DFT results

Calculations on substitutional Ag on the Fe site (site 2 of 2) in orthorhombic iron disilicide (1 out of 8) with DFT (LDA) (remark: doubtful) yield a total spin magnetic moment of the cell of 0.192 μ_B and a maximum local spin moment of 0.055 μ_B.
With DFT (r2SCAN), we obtain for Cu substituting for Cd in Ag2CdSiSSe3 in Cm (1 in 4) (remark: doubtful: the moment doesn't fit the electron count, so bands are partly filled on this k-mesh) a total spin magnetic moment of the cell of 0.687 μ_B and a maximum local spin moment of 0.208 μ_B.
With r2SCAN-L, we obtain for substitutional Ca on the K site in potassium hexafluorouranate(IV) in #189 (with 25% calcium) a total spin magnetic moment of the cell of 5 μ_B and a maximum local spin moment of 2.450 μ_B.
With WC, we obtain for a neutral vanadium self-interstitial in VInBaF6 in #156 (simulation box of 27 atoms) a total spin magnetic moment of the cell of 11 μ_B and a maximum local spin moment of 2.501 μ_B.
With BLYP, we obtain for a neutral vacancy on the Sc sublattice (site 3 of 3) in ScYN2 in #5 (simulation box of 36 atoms) (remark: doubtful: the moment doesn't fit the electron count, so bands are partly filled on this k-mesh) a total spin magnetic moment of the cell of 1.653 μ_B and a maximum local spin moment of 0.250 μ_B.
Calculations on a neutral vacancy on the Al sublattice (site 2 of 3) in ordered Ga0.5Al0.5As in #156 (simulation box of 48 atoms) with r2SCAN+D3(BJ)-ATM (remark: doubtful: the moment doesn't fit the electron count, so bands are partly filled on this k-mesh) yield a total spin magnetic moment of the cell of 1.14 μ_B and a maximum local spin moment of 0.262 μ_B.
With DFT-PBEsol, we obtain for substitutional Ga on the Mn site in AlMnLa3S7 in #173 (1 out of 4) (remark: not the ground state) a total spin magnetic moment of the cell of 14 μ_B and a maximum local spin moment of 3.967 μ_B.
With mBEEF, we obtain for a neutral vacancy on the Al sublattice in ordered YSc1.5Al0.5N3 in #5 (simulation box of 48 atoms) (remark: doubtful: the moment doesn't fit the electron count, so bands are partly filled on this k-mesh) a total spin magnetic moment of the cell of 1.616 μ_B and a maximum local spin moment of 0.338 μ_B.
With r2SCAN+D3(BJ), we obtain for substitutional S on the I site in NbSe2IBr in #2 (1 out of 6) a total spin magnetic moment of the cell of 1 μ_B and a maximum local spin moment of 0.491 μ_B.
With DFT-PBEsol, we obtain for a neutral Ca antisite on the In site in AlInCaS4 in #63 (simulation box of 28 atoms) (remark: doubtful) a total spin magnetic moment of the cell of 0.325 μ_B and a maximum local spin moment of 0.098 μ_B.
With r2SCAN+D3(BJ), we obtain for substitutional Ga on the Ge site (site 2 of 2) in ordered Hf0.5Zr0.5GeO4 in #6 (1 out of 8) (remark: doubtful) a total spin magnetic moment of the cell of 0.358 μ_B and a maximum local spin moment of 0.027 μ_B.
Calculations on a neutral O vacancy (site 2 of 3) in Ni2P2O7 in C2/m (33-atom cell) with r2SCAN+rVV10 (remark: not the ground state) yield a total spin magnetic moment of the cell of 12 μ_B and a maximum local spin moment of 1.737 μ_B.
Calculations on substitutional B on the Si site in ilmenite-type zinc metasilicate (1 out of 8) with BEEF-vdW yield a total spin magnetic moment of the cell of 0.999 μ_B and a maximum local spin moment of 0.194 μ_B.
With optB88-vdW, we obtain for substitutional Ag on the W site in WBa2O5 in #62 (1 out of 4) a total spin magnetic moment of the cell of 1 μ_B and a maximum local spin moment of 0.270 μ_B.
Calculations on Fe substituting for Sn in Sn2TiO4 in P42/mbc (1 in 8) with DFT (LDA) yield a total spin magnetic moment of the cell of 4 μ_B and a maximum local spin moment of 3.441 μ_B.
Calculations on Cu substituting for Hg in BaPbHgO2Br2 in Cm (1 in 4) with PBEsol+U yield a total spin magnetic moment of the cell of 1 μ_B and a maximum local spin moment of 0.613 μ_B.